When SrPbF₄ [P4/mmm] is calculated with DFT (r2SCAN), the electric field gradient (EFG) Vzz at strontium nuclei is 0.36 ×10²¹ V/m², the asymmetry parameter of the electric field gradient at Sr is 0.00, the Sr quadrupolar coupling constant CQ (absolute value) is 2.63 MHz, the position of the highest-frequency peak in the strontium NQR spectrum is 0.438 MHz, the electric field gradient (EFG) Vzz at lead nuclei is -0.32 ×10²¹ V/m² and the asymmetry parameter of the electric field gradient at Pb is 0.00.

When CaNiRh [Imma] is calculated with DFT (r2SCAN), the electric field gradient (EFG) Vzz at calcium nuclei is -0.52 ×10²¹ V/m², the asymmetry parameter of the electric field gradient at Ca is 0.91, the Ca quadrupolar coupling constant CQ (absolute value) is 0.509 MHz, the position of the highest-frequency peak in the calcium NQR spectrum is 0.099 MHz, the electric field gradient (EFG) Vzz at nickel nuclei is -0.64 ×10²¹ V/m² and the asymmetry parameter of the electric field gradient at Ni is 0.82.

When Ba₈As₅Se [I4̄] is calculated with r²SCAN+rVV10, the electric field gradient (EFG) Vzz at selenium nuclei is 3.37 ×10²¹ V/m² and the asymmetry parameter of the electric field gradient at Se is 0.00.

We ran DFT (r2SCAN) on CrVSe₃ [P2₁/m] and found that its electric field gradient (EFG) Vzz at chromium nuclei is -0.40 ×10²¹ V/m², its asymmetry parameter of the electric field gradient at Cr is 0.40, its Cr quadrupolar coupling constant CQ (absolute value) is 1.44 MHz, its position of the highest-frequency peak in the chromium NQR spectrum is 0.739 MHz, its electric field gradient (EFG) Vzz at vanadium nuclei is 2.82 ×10²¹ V/m² and its asymmetry parameter of the electric field gradient at V is 0.58.

We ran DFT (r2SCAN) on La₂Mg₄NiAu [Amm2] and found that its electric field gradient (EFG) Vzz at nickel nuclei is 7.83 ×10²¹ V/m², its asymmetry parameter of the electric field gradient at Ni is 0.05, its Ni quadrupolar coupling constant CQ (absolute value) is 30.7 MHz and its position of the highest-frequency peak in the nickel NQR spectrum is 15.3 MHz.

We ran r²SCAN+rVV10 on K₂Sn₃Cl₈ [C2/m] and found that its electric field gradient (EFG) Vzz at potassium nuclei is 0.74 ×10²¹ V/m², its asymmetry parameter of the electric field gradient at K is 0.71, its K quadrupolar coupling constant CQ (absolute value) is 1.08 MHz and its position of the highest-frequency peak in the potassium NQR spectrum is 0.583 MHz.

We ran DFT (r2SCAN) on Y₈RuAg₂ [C2/m] and found that its electric field gradient (EFG) Vzz at ruthenium nuclei is -6.88 ×10²¹ V/m², its asymmetry parameter of the electric field gradient at Ru is 0.30, its Ru quadrupolar coupling constant CQ (absolute value) is 76.5 MHz, its position of the highest-frequency peak in the ruthenium NQR spectrum is 22.6 MHz, its electric field gradient (EFG) Vzz at silver nuclei is -8.65 ×10²¹ V/m² and its asymmetry parameter of the electric field gradient at Ag is 0.36.

We ran DFT (r2SCAN) on RbAgCeF₆ [P312] and found that its electric field gradient (EFG) Vzz at rubidium nuclei is -0.50 ×10²¹ V/m², its asymmetry parameter of the electric field gradient at Rb is 0.00, its Rb quadrupolar coupling constant CQ (absolute value) is 1.60 MHz, its position of the highest-frequency peak in the rubidium NQR spectrum is 0.802 MHz, its electric field gradient (EFG) Vzz at silver nuclei is 2.72 ×10²¹ V/m² and its asymmetry parameter of the electric field gradient at Ag is 0.00.